Formula	Symmetry	System	Functional	Remark	Electronic density of states near the Fermi level (within about 0.2 eV) [states/eV per atom]
MgCu3Ga2(10-10) surface	P6_3/mmc	3.6 Å slab	HISS	doubtful	0.292